Calculations on a surface Ni atom (bonded to 4 Si, and to N of the adsorbate; 0.1 Å above the adsorbate-free surface's top heavy atom) beside intact adsorbed N2O on bare (010) surface of NiSi (space group Pnma, b < a and b < c) (at a coverage of 0.89/nm²) with r²SCAN ΔSCF on r²SCAN+rVV10 geometries (remark: its lab check passed, but had no case like this; the thin slab distorts; the surface is metastable, as it has a lower form; at best metastable, as a reacted form is lower; a bond of the surface opens) yield a core-level Ni 2p3/2 binding-energy shift (relative to the substrate's own line) of -0.78 eV, an initial-state part of the Ni 2p3/2 shift (relative to the substrate's own line) of -0.69 eV and a final-state (screening) part of the Ni 2p3/2 shift (relative to the substrate's own line) of -0.09 eV.